Ir single atom + V_Se(top) in free-standing 1T-PtSe2 monolayer; HSE06+rVV10 on r²SCAN+rVV10 geometries (remark: the same calculation in r2SCAN+rVV10 missed its lab check; may not be converged); ETS (through-sheet penetration, free atom = 0) -2.12 eV; energy at the through-sheet saddle point with respect to an adatom on the defect-free sheet 1.27 eV
gas-phase dissociative electron attachment e⁻ + Nb(vinyl)Cl4 → Nb(vinyl)Cl3 + Cl⁻; ωB97M-V//ωB97X-D3(BJ) (remark: not checked against measurements); thermochemical onset at 0 K -0.60 eV
trigonal tantalum hemicarbide (space group P-3m1), Si substituting for C, chemical-potential range limited by precipitation of the pure elements or by vacancies forming spontaneously, without other compounds as competing phases; optB86b-vdW on r²SCAN geometries (remark: not checked against measurements); heat of solution of bulk silicon at the Ta-rich limit 2.05 eV; heat of solution of bulk silicon at the C-rich limit 4.04 eV
hexagonal pentatitanium trisilicide (space group P63/mcm), Pt substituting for Ti, lowest-energy inequivalent site, rich limits bounded by the elemental phases or spontaneous vacancy formation, competing compounds not considered; PBEsol on r²SCAN geometries (remark: not checked against measurements; a lower electronic state may exist); heat of solution of bulk platinum at the Ti-rich limit 0.33 eV; heat of solution of bulk platinum at the Si-rich limit -1.02 eV
clean tungsten (110) surface, reaction SiMe2(C2H4CF3)(NMe2) → SiMe2(C2H4CF3)* + NMe2* (SiMe2(C2H4CF3)(NMe2) = (dimethylamino)dimethyl(3,3,3-trifluoropropyl)silane), slab cell with a surface area of 1.13 nm²; rev-vdW-DF2//r²SCAN+rVV10 (remark: r2SCAN+rVV10 missed its lab check on barriers; a lower path may exist; crowded by its periodic images); Ea from the adsorbed state 0.68 eV; energy of the transition state with respect to the separated reactants -0.53 eV
a free-standing (111) film of 5 cation layers cut from monoclinic (P21/c) ZrO2, with 2 H2O taken up on each face per 49 Å² cell; r²SCAN+rVV10 (remark: not checked against measurements; sensitive to the arrangement of H); abs. face-to-face vacuum-level offset 0.00 eV; ionisation energy change ΔIE from the bare film (bulk band-edge reference, two-face average) -0.34 eV
F⁺ elimination from SiF3I⁺ in vacuum to yield SiF2I; ωB97M-V//ωB97X-D3(BJ) (remark: not checked against measurements); energy change on dissociation at 0 K 13.90 eV
amorphous SiC:H with a hydrogen content of 42 at.% (simulation cell Si40C44H60), reaction Si-Si + HCl → Si-Cl + H-Si of one molecule with one Si-Si bond, at one 2.39 Å bond picked as typical, with the attacked Si bonded to 2 C and 2 Si, and the leaving Si to 1 H, 2 C and 1 Si at angles of 98°, 116° and 116° to the bond; r²SCAN on r²SCAN+rVV10 geometries (remark: barely checked against measurements; the glass is a bond-switching model; probably about 0.2 eV too low, to judge by coupled cluster on molecules); transition-state energy relative to the gas-phase molecule and pristine glass 1.54 eV; barrier height from the molecule's lowest-energy configuration adjacent to the bond 1.08 eV
CHOH on the Si-terminated (10-12) surface of TaSi2; optB88-vdW//rev-vdW-DF2 (remark: the same calculation in rev-vdW-DF2 missed its lab check; the surface itself rearranges); formation energy referenced to gas-phase CH4, H2O and H2 1.32 eV
3-atom Cu nanocluster on ML h-BN, lowest-lying isomer found, unreacted with the support; DFT-PBEsol (remark: the same calculation in r2SCAN+rVV10 missed its lab check); −E_form per atom of the adsorbed cluster, relative to isolated adatoms (positive = stable) 1.27 eV; energy cost of splitting off one atom as an isolated adatom 1.38 eV; formation energy per atom relative to the bulk metal 2.33 eV; Eb = (E_slab + n E_atom − E_cluster/slab)/n 1.74 eV
tetragonal (P42/nmc) Hf0.5Zr0.5O2 with In on 6.25% of the cation sites and Ta on 6.25% of the cation sites, stress-free, one quasi-random Hf14Zr14In2Ta2O64 cell; r²SCAN+rVV10 (remark: this method missed its lab check); εr^S (static, mean) 63.6; smallest principal component of the clamped static dielectric tensor 17.9; intermediate principal low-frequency dielectric constant at constant strain, ionic plus electronic 81.0; largest eigenvalue of the static dielectric tensor at fixed strain 91.8
amorphous form of Ga2O3, O atom (bonded to 3 Ga; 3.34 Å from the defect) at interstitial H (charge +1; as a hydroxyl; nearest metals Ga at 2.4 Å, Ga at 2.4 Å, Ga at 2.7 Å, Ga at 2.7 Å and Ga at 2.7 Å); LAK on r²SCAN geometries (remark: such values missed their lab check; a learned potential made the glass); ¹⁷O NMR quadrupolar coupling parameter C_Q 4.18 MHz
bare Co(0001), O atom (in CO; bonded to C) of the adsorbed product of the step Ru(dmbd)(CO)3 → Ru(dmbd)(CO)2* + CO* (dmbd = 2,3-dimethylbutadiene), coverage 1.19 per nm²; r²SCAN+rVV10 (remark: the product may have lower forms); bonded O–C distance 1.19 Å; height above the topmost non-hydrogen atom of the adsorbate-free surface 2.6 Å
gas-phase dissociative ionization e⁻ + ZrCp2 → ZrCp + Cp⁺ + 2 e⁻; ωB97M-V//ωB97X-D3(BJ) (remark: not checked against measurements; a ground state's spin is unsure); thermochemical onset at 0 K 13.24 eV
gas-phase dissociative ionization e⁻ + ZnMe(iPr) → ZnMe + iPr⁺ + 2 e⁻; PBE0-D3(BJ)//ωB97X-D3(BJ) (remark: not checked against measurements); thermochemical onset at 0 K 9.87 eV
Zr-doped anatase TiO2 (6 Zr replacing Ti per 8 f.u.), single stress-free SQS cell, P-1; r²SCAN+rVV10 (remark: not checked against measurements); average distance from Ti to its bonded neighbors 1.974 Å; Ti-site ECoN 5.9; average distance from Zr to its bonded neighbors 2.083 Å; Zr-site ECoN 5.9
amorphous form of InGaZnO4, O atom (bonded to 3 In and 1 Ga; 3.76 Å from the defect) at an O vacancy (charge 0; the missing O was bonded to 3 In and 1 Ga; nearest metals Ga at 1.8 Å, In at 2.0 Å, In at 2.3 Å, In at 2.6 Å and Ga at 3.6 Å); HSE06 on r²SCAN geometries (remark: such values missed their lab check; a learned potential made the glass; it may ionize in a larger cell); ¹⁷O NMR quadrupolar coupling parameter C_Q -2.32 MHz
monoclinic Ba2P3Pd (space group P21/c), relaxed using the r2SCAN functional, a the shortest axis and c the longest; LAK + Boltzmann transport with a constant mean free path (remark: the same calculation in r2SCAN missed its lab check; without dispersion, so weakly bound layers or chains may lie too far apart; so anisotropic that a polycrystal's value can lie far from the mean); apparent carrier concentration from the magnitude of the mean Hall coefficient at 295 K 3.87 ×10²² cm⁻³; Hall mobility at 295 K divided by the mean free path in nm 0.344 cm²/Vs
gas-phase reaction SnH3(NH2) → SnH2 + NH3; ωB97M-V//PBE0-D3(BJ) (remark: not checked against measurements); ΔH‡_298K for a single step 209.1 kJ mol⁻¹; Gibbs free energy of activation at 298 K and 1 bar (one step) 208 kJ mol⁻¹; Gibbs free energy of activation at 500 K and 1 bar (one step) 208 kJ mol⁻¹; Gibbs free energy of activation at 700 K and 1 bar (one step) 208 kJ mol⁻¹
Ge (Fd-3m) with Tl on 3.12% of the Ge sites (1.4×10²¹ cm⁻³), periodic array of neutral dopants, at the undoped r2SCAN lattice, no spin-orbit coupling, conduction band edge taken at L; HSE06 on r²SCAN geometries (remark: not checked against measurements); E_VBM − EF 0.460 eV; EC − EF 1.010 eV
NiF2* on NiSi(010) (Ni/Si termination, cell with b < a < c); rev-vdW-DF2 (remark: some starts fell apart, so it may be short-lived); change in zero-point energy upon adsorption 0.03 eV; Bader net charge Q_ads -1.05 e; work function change upon adsorption at one adsorbate per 1.16 nm² 0.20 eV; highest harmonic wavenumber of the adsorbate 529 1/cm
the reaction CH3CH2CH2* → CH3CHCH2* + H* on Ni-terminated δ-Ni2Si(100) (axes b < a < c); RPBE//rev-vdW-DF2; forward activation barrier from the adsorbed reactant 0.25 eV
fully passivated Si(100)-2×1 with one OH on each dimer atom along one side of the row and one H on each along the other, band of the umbrella of CH3 bonded to N (3 modes per cell) at the reacting site after the step O-H* + Hf(NEtMe)4 → O-Hf(NEtMe)3* + HNEtMe, A_cell = 1.2 nm²; r²SCAN+rVV10 (remark: the product may have lower forms); harmonic band position averaged over modes with intensities as weights 1437 1/cm; ω_harm (D in place of H) 1107 1/cm
OH-terminated α-cristobalite SiO2(101) bearing 4.9 single Si–OH groups per square nanometer, C atom (in C4H11NSi; bonded to 3 H and N; one of 2 alike) of the adsorbed product of the step O-SiMe2(NMe2)* + H → O-SiMe(NMe2)(CH2)* + H2 (earlier: SiMe2(NMe2)2 binds at O-H and loses NMe2 as HNMe2), areal coverage of 0.61 per square nanometer; PBEsol ΔSCF on r²SCAN+rVV10 geometries (remark: not checked against measurements; the product may have lower forms); C 1s binding energy shift relative to C bonded to 3 H and one N in gas-phase SiMe2(NMe2)2 0.18 eV
Pt on Mo's site in free-standing monolayer 2H-MoSe2; DFT-HSE06; preferred charge state when the Fermi level lies at the middle of the band gap 0.00 e; stable charge state, max. 1 e; lowest stable charge state -1 e
near-interfacial V_O defect containing 2 added H atoms, a-HfO2 on a-InGa3Zn2O8, within non-crystalline HfO2, 1.0 Å from interface no. 1; HISS (remark: one site in one model; includes a wider rearrangement of the stack; a lower structure may be missing; the passivant doesn't stay bonded at the defect; not checked against measurements); binding energy of 2 H relative to free atoms (positive = bound), with the Fermi level at the valence band maximum of amorphous InGa3Zn2O8 11.69 eV; total detachment energy of 2 H to free atoms, Fermi level at midgap of amorphous InGa3Zn2O8 7.88 eV
Si dangling bond bonded to two Si atoms and one O atom near the SiO2/strained Si0.75Ge0.25(001) interface, Si0.75Ge0.25 at the in-plane lattice constant of Si, 0.7 Å into the Si0.75Ge0.25 from interface 2, total charge 0, reaction: Si-H + HF → Si-F + H2; HSE06 + transition-state theory with a kT/h prefactor (remark: one path at one site in one model; an end point may not be fully relaxed; not checked against measurements); log10(k_forward [s⁻¹]), ZPE included, at 125 °C -2.6; log10(k_forward [s⁻¹]), ZPE included, at 400 °C 4.0
bare Cu(111), reaction AlHMe2 → AlHMe* + Me* (AlHMe2 = hydridodimethylaluminium), 0.88 nm² cell; r²SCAN+rVV10 (remark: not checked against measurements); reaction energy from the separated reactants to the adsorbed products -1.53 eV
4H-silicon carbide (space group P63mc), La substituting for Si, 4H, Si(k) site, q = -1; DFT-HSE06 (remark: from a small supercell, whose images affect the defect strongly); La–C interatomic distance (3 closest C neighbours) 2.28 Å; force constant k of the La–C stretch (3 nearest C atoms) 11.4 eV/Å²; distance between La and its 4th closest C neighbour 2.32 Å; La–C stretching force constant for the 4th nearest C atom 9.8 eV/Å²
shorted thin-film capacitor of wurtzite-structured GaN(0001) with N-terminated TiN(111) as top and bottom electrodes, 8 cation layers thick, rock-salt TiN strained to match the film, abrupt interfaces, single domain; PBEsol with a finer k-mesh on r²SCAN+rVV10 geometries (remark: the same calculation in HSE06 missed its lab check; the electrode is strained by up to 6.6%; an electrode reconstructed; sensitive to the k-mesh; in GaN, electron barriers came out too high and hole barriers too low); electron Schottky barrier height with polarization pointing away from the interface 0.78 eV; Φn (P pointing toward the interface) 0.78 eV; EF − EV at the interface that the polarisation points away from 1.15 eV; φBp at the interface where P points from the film into the electrode 1.15 eV
a-InGaZnO (In:Ga:Zn = 3:1:1), Zn atom (bonded to 4 O; 3.60 Å from the defect) at an O vacancy (charge 0; the missing O was bonded to 3 In; nearest metals In at 1.7 Å, In at 1.8 Å, In at 2.2 Å, In at 3.2 Å and Ga at 3.6 Å); DFT-r2SCAN (remark: not checked against measurements; a learned potential made the glass; with the core hole its sign may differ); Zn 1s binding energy shift without final-state effects, relative to the Zn average in the defect-free film 0.28 eV; ΔEB(Zn 1s, initial state) with respect to the same site in the defect-free cell 0.01 eV
monoclinic hafnium dioxide (space group P21/c), Mo interstitial defect, charge -3, spin 1/2, about C1 symmetry, nucleus: O with 3 Hf at 2.01 to 2.14 Å, 3.1 Å from the atom with the most spin; DFT-HSE06 (remark: this charge is never the stable one); ¹⁷O hyperfine coupling (Axx + Ayy + Azz)/3 -19.0 MHz; ¹⁷O axial hyperfine parameter b with A∥ = a + 2b -5.45 MHz; ¹⁷O quadrupole coupling constant 1.13 MHz; EFG asymmetry (Vxx − Vyy)/Vzz 0.83; ∫(ρ↑ − ρ↓) dV over the atom's Voronoi cell 0.054 electrons; integrated s spin density inside the atomic PAW sphere 0.002 electrons